With vdW-DF3-opt2, we obtain for La$_{2}$Ni$_{2}$GaAs [P$\bar{6}$m2] a density of states within about 0.2 eV of the Fermi level of 0.793 states/eV per atom.
Calculations on HfRh$_{2}$Zn [Fm$\bar{3}$m] (on the lattice of HfAu2Zn) with r2SCAN meta-GGA yield a density of states within about 0.2 eV of the Fermi level of 0.317 states/eV per atom, a mean Fermi velocity of 3.877 10⁵ m/s, a Drude plasma energy (mean over directions) of 2.746 eV and a resistivity times mean free path, ρλ (mean over directions) of 34.71 10⁻¹⁶ Ω m².
With r2SCAN meta-GGA, we obtain for Zr$_{2}$VIn$_{3}$ [R$\bar{3}$m] (on the lattice of Zr2VAl3) a density of states within about 0.2 eV of the Fermi level of 0.550 states/eV per atom, a spin polarisation near the Fermi level of -6.26 % and a largest spin moment on one atom of 1.500 μB.
Calculations on Hf2CrN3 [Immm] (-0.75% biaxial strain in the (001) plane) with r²SCAN+rVV10 yield a density of states within about 0.2 eV of the Fermi level of 0.242 states/eV per atom, a spin polarisation near the Fermi level of -10.05 % and a largest spin moment on one atom of 2.660 μB.
With HISS+SOC, we obtain for HfPdAgAl [F$\bar{4}$3m] (at 10 GPa) a density of states within about 0.2 eV of the Fermi level of 0.267 states/eV per atom and a mean Fermi velocity of 6.782 10⁵ m/s.
Calculations on Y$_{2}$RhGa$_{3}$ [Cm] with WC yield a density of states within about 0.2 eV of the Fermi level of 0.594 states/eV per atom.
Calculations on TiIn3 [I4/mmm] with r²SCAN+D3(BJ) yield a density of states within about 0.2 eV of the Fermi level of 0.469 states/eV per atom and a mean Fermi velocity of 4.812 10⁵ m/s.
Calculations on Ca2Pd4SiGeBi2 [Amm2] with BEEF-vdW yield a density of states within about 0.2 eV of the Fermi level of 0.507 states/eV per atom.
With r²SCAN+D3(BJ)-ATM, we obtain for Ti$_{2}$NbN$_{3}$ [Immm] a density of states within about 0.2 eV of the Fermi level of 0.401 states/eV per atom.
With DFT (PBEsol), we obtain for V$_{2}$BC [Amm2] a density of states within about 0.2 eV of the Fermi level of 0.500 states/eV per atom and a mean Fermi velocity of 4.059 10⁵ m/s.
With SCAN, we obtain for Ta$_{5}$Mo [P$\bar{3}$m1] a density of states within about 0.2 eV of the Fermi level of 1.112 states/eV per atom.
With MS1, we obtain for Cu$_{2}$CdPbS$_{2}$Se$_{2}$ [Fmm2] a density of states within about 0.2 eV of the Fermi level of 0.214 states/eV per atom.
Calculations on Ga$_{4}$BP$_{4}$Sb [R3m] (at 3 GPa) with DFT (PBEsol) yield a density of states within about 0.2 eV of the Fermi level of 0.125 states/eV per atom.
Calculations on Ba$_{2}$CuPdGe$_{6}$ [Amm2] with r2SCAN meta-GGA yield a density of states within about 0.2 eV of the Fermi level of 0.317 states/eV per atom.
Calculations on Mn$_{5}$Si [Cmmm] with r2SCAN meta-GGA (remark: doubtful) yield a density of states within about 0.2 eV of the Fermi level of 0.775 states/eV per atom, a spin polarisation near the Fermi level of 22.40 % and a largest spin moment on one atom of 2.281 μB.
Calculations on CaY2InS [P4/mmm] (on the lattice of CaLa2InS) with PBEsol+SOC yield a density of states within about 0.2 eV of the Fermi level of 0.537 states/eV per atom.